2×1-reconstructed Ge(100) with both atoms of each dimer terminated by one H apiece, reaction Ge-H* + MoF6 → Ge-F* + MoHF5, cell footprint 1.28 nm² by r²SCAN+rVV10 -> final-state (FS) bond length of the new Ge–F bond 1.76 Å